monoclinic O$_4$Sr$_3$V in P2/c, monoclinic by HSE06 => ⟨d$_{NN}$⟩ (Sr site, 6-fold coordination) 2.520 Å
SrBi2O4 in C2/m by r2SCAN => ⟨d$_{NN}$⟩ (Sr site, 6-fold coordination) 2.516 Å
CoSr2I6 in C2/m by r2SCAN+rVV10 => ⟨d$_{NN}$⟩ (Sr site, 6-fold coordination) 3.367 Å
monoclinic F$_2$O$_3$Sr$_4$ in C2/m, monoclinic by r2SCAN => ⟨d$_{NN}$⟩ (Sr site, 6-fold coordination) 2.530 Å